r2SCAN run on CuAuAl in Ama2, No. 40 finished: magnitude of e²qQ/h at the Au site = 258 MHz, position of the highest-frequency peak in the gold NQR spectrum = 129 MHz
r2SCAN run on RbIrCdIn2 in P4/mmm finished: magnitude of e²qQ/h at the Ir site = 10.5 MHz, position of the highest-frequency peak in the iridium NQR spectrum = 5.23 MHz
r2SCAN run on SrIrAl9 in P63/mmc finished: magnitude of e²qQ/h at the Ir site = 92.8 MHz, position of the highest-frequency peak in the iridium NQR spectrum = 46.4 MHz
r²SCAN+rVV10 run on BaIrBi₂ in Cmcm, No. 63 finished: magnitude of e²qQ/h at the Ir site = 57.1 MHz, position of the highest-frequency peak in the iridium NQR spectrum = 31.7 MHz
r2SCAN run on Pd₂AuZn₄ in I4/mmm, No. 139 finished: magnitude of e²qQ/h at the Au site = 211 MHz, position of the highest-frequency peak in the gold NQR spectrum = 106 MHz
r2SCAN run on MgIr₂Ga₃ in Cmmm, No. 65 finished: magnitude of e²qQ/h at the Ir site = 204 MHz, position of the highest-frequency peak in the iridium NQR spectrum = 102 MHz
r2SCAN run on Ba2Au2Sn in C2/c finished: magnitude of e²qQ/h at the Au site = 576 MHz, position of the highest-frequency peak in the gold NQR spectrum = 298 MHz
r2SCAN run on La₃IrIn₃Si₂ in P6̄2m, No. 189 finished: magnitude of e²qQ/h at the Ir site = 163 MHz, position of the highest-frequency peak in the iridium NQR spectrum = 81.5 MHz